Computed values

According to rev-vdW-DF2, chromium diselenide in #164 (biaxially strained by -1.5% in the (0001) plane) has a DOS near EF (about ±0.2 eV) of 0.583 states/eV per atom, a Fermi velocity averaged over the Fermi surface of 3.564 10⁵ m/s, a spin polarisation in the vicinity of the Fermi level of 73.31 %, a largest on-site spin moment of 2.438 Bohr magnetons, an energy difference ΔE with respect to the unstrained lattice of 3.442 meV/atom and an average in-plane stress (tensile positive) of -1.732 GPa. According to SCAN, ZrWN2 in P-6m2 has a DOS near EF (about ±0.2 eV) of 0.127 states/eV per atom. According to vdW-DF-C09, FeCoB2 in #26 has a DOS near EF (about ±0.2 eV) of 0.582 states/eV per atom, a spin polarisation in the vicinity of the Fermi level of -63.72 % and a largest on-site spin moment of 0.969 Bohr magnetons. According to DFT (PBEsol), Ti4Ru5Ni in #123 ((110) in-plane biaxial strain of -1.5%, no out-of-plane cell relaxation) has a DOS near EF (about ±0.2 eV) of 0.784 states/eV per atom, a spin polarisation in the vicinity of the Fermi level of -10.22 %, a largest on-site spin moment of 0.542 Bohr magnetons, an energy difference ΔE with respect to the unstrained lattice of 11.21 meV/atom and an average in-plane stress (tensile positive) of -8.988 GPa. At the DFT (PBE) level, CoRu in Pmm2 shows a DOS near EF (about ±0.2 eV) of 1.287 states/eV per atom, a spin polarisation in the vicinity of the Fermi level of -16.92 % and a largest on-site spin moment of 0.981 Bohr magnetons. At the PW91 level, NiCuAl2 in Imm2 (+1% uniaxial strain along [001]) shows a DOS near EF (about ±0.2 eV) of 0.373 states/eV per atom and a Fermi velocity averaged over the Fermi surface of 6.826 10⁵ m/s. According to DFT (PBE), CoAuAl3 in #156 (+1% [0001] uniaxial strain) has a DOS near EF (about ±0.2 eV) of 0.228 states/eV per atom. At the DFT (PBEsol) level, TiNbAlC in #164 shows a DOS near EF (about ±0.2 eV) of 0.305 states/eV per atom. At the WC level, beta-CoGa (+1.6% [111] uniaxial strain) shows a DOS near EF (about ±0.2 eV) of 0.637 states/eV per atom and a Fermi velocity averaged over the Fermi surface of 2.494 10⁵ m/s. According to DFT (r2SCAN), VO2 in P42/mnm (on the lattice of NbO2) has a DOS near EF (about ±0.2 eV) of 0.380 states/eV per atom, a spin polarisation in the vicinity of the Fermi level of 100 % and a largest on-site spin moment of 1.207 Bohr magnetons. At the DFT (PBEsol) level, Cu2CoGa in #225 shows a DOS near EF (about ±0.2 eV) of 0.749 states/eV per atom, a Fermi velocity averaged over the Fermi surface of 3.870 10⁵ m/s, a spin polarisation in the vicinity of the Fermi level of -34.79 % and a largest on-site spin moment of 0.650 Bohr magnetons. At the DFT-LDA level, ZrMnSi2 in #31 shows a DOS near EF (about ±0.2 eV) of 0.478 states/eV per atom, a spin polarisation in the vicinity of the Fermi level of 43.58 % and a largest on-site spin moment of 0.991 Bohr magnetons. At the WC level, Nb in Im-3m (at 12 GPa) shows a DOS near EF (about ±0.2 eV) of 1.390 states/eV per atom and a Fermi velocity averaged over the Fermi surface of 6.055 10⁵ m/s. According to PBEsol+D3(BJ), a sheet of HgGeSe3 has a DOS near EF (about ±0.2 eV) of 0.495 states/eV per atom. According to DFT (PBE), HfNbSe4 in #12 has a DOS near EF (about ±0.2 eV) of 0.405 states/eV per atom. At the DFT (r2SCAN) level, a 2D form of TiMo2Se6 shows a DOS near EF (about ±0.2 eV) of 0.243 states/eV per atom.